DFT results

3R-MoS2 [R3m], interstitial Mn, with the pure elements as reservoirs; HSE06 (remark: a lower state may be missing; a hybrid suits this metal reservoir poorly; not checked against measurements); defect formation enthalpy with the Fermi energy at midgap 0.17 eV; thermodynamically stable charge state at EF = E_VBM + Eg/2 2 e; charge-state +2 formation energy (EF at the VB maximum) -1.13 eV; charge-state +1 formation energy (EF at the VB maximum) -0.18 eV; charge-state 0 formation energy (EF at the VB maximum) 1.04 eV
BiSbTe3 [P2/m, No. 10], substitutional lead impurity at the bismuth site, atomically ordered alloy, each species in equilibrium with its pure elemental phase; rev-vdW-DF2 with HSE06 band edges (remark: an unsure finite-size correction; not checked against measurements); defect formation enthalpy with the Fermi energy at midgap -0.20 eV; thermodynamically stable charge state at EF = E_VBM + Eg/2 -1 e
rhombohedral YOF [R-3m], N on O's site, with the pure elements as reservoirs; rev-vdW-DF2 with HSE06 band edges (remark: not checked against measurements); defect formation enthalpy with the Fermi energy at midgap 4.93 eV; thermodynamically stable charge state at EF = E_VBM + Eg/2 -1 e
ZrPbO3 [Pbam, No. 55], substitutional zinc impurity at the lead site, at the 4g position with 4 O nearest neighbors at 2.50 Å on average, using the elemental phases as reservoirs; r2SCAN with HSE06 band edges (remark: not checked against measurements); defect formation enthalpy with the Fermi energy at midgap 0.50 eV; thermodynamically stable charge state at EF = E_VBM + Eg/2 0.00 e
Al7BN8 [Cm], Pt on Al's site, an ordered alloy, on the 4b site with 4 N neighbours at a mean 1.90 Å, with the pure elements as reservoirs; r2SCAN with HSE06 band edges (remark: not checked against measurements); defect formation enthalpy with the Fermi energy at midgap 6.56 eV; thermodynamically stable charge state at EF = E_VBM + Eg/2 0.00 e
ordered PbZr0.5Ti0.5O3 [R3m, No. 160], substitutional vanadium impurity at the lead site, site 3a, first shell 9 × O at 2.77 Å on average, μi = μi(elemental); r2SCAN with HSE06 band edges (remark: not checked against measurements); defect formation enthalpy with the Fermi energy at midgap -1.37 eV; thermodynamically stable charge state at EF = E_VBM + Eg/2 3 e
ordered AlSb0.75As0.25 [P-43m, No. 215], interstitial cobalt, atomically ordered alloy, each species in equilibrium with its pure elemental phase; r2SCAN+rVV10 with HSE06 band edges (remark: a lower state may be missing; not checked against measurements); defect formation enthalpy with the Fermi energy at midgap 1.26 eV; thermodynamically stable charge state at EF = E_VBM + Eg/2 1 e
CuAu-ordered GaAlAs2 [P-4m2], interstitial Mn, an ordered alloy, with the pure elements as reservoirs; HSE06 (remark: a lower state may be missing; a hybrid suits this metal reservoir poorly; not checked against measurements); defect formation enthalpy with the Fermi energy at midgap 1.11 eV; thermodynamically stable charge state at EF = E_VBM + Eg/2 2 e; charge-state +2 formation energy (EF at the VB maximum) -0.73 eV; charge-state +1 formation energy (EF at the VB maximum) 0.51 eV
ordered In0.5Al0.5P [P-4m2, No. 115], substitutional niobium impurity at the aluminum site, μi = μi(pure element) for every species; rev-vdW-DF2 with HSE06 band edges (remark: not checked against measurements); defect formation enthalpy with the Fermi energy at midgap 2.21 eV; thermodynamically stable charge state at EF = E_VBM + Eg/2 0.00 e
cubic La2O3, substitutional tantalum impurity at the lanthanum site, Wyckoff position 24d, 6 O neighbors, mean distance 2.45 Å, chemical potentials referenced to the elemental phases (Δμi = 0); rev-vdW-DF2 with HSE06 band edges (remark: a lower state may be missing; not checked against measurements); defect formation enthalpy with the Fermi energy at midgap 0.77 eV; thermodynamically stable charge state at EF = E_VBM + Eg/2 2 e
HfSiO4 [I41/amd], Ni on Si's site, with the pure elements as reservoirs; rev-vdW-DF2 with HSE06 band edges (remark: not checked against measurements); defect formation enthalpy with the Fermi energy at midgap 7.36 eV; thermodynamically stable charge state at EF = E_VBM + Eg/2 -1 e
Al2MgO4 spinel, substitutional niobium impurity at the magnesium site, μi = μi(pure element) for every species; rev-vdW-DF2 with HSE06 band edges (remark: not checked against measurements); defect formation enthalpy with the Fermi energy at midgap 3.69 eV; thermodynamically stable charge state at EF = E_VBM + Eg/2 2 e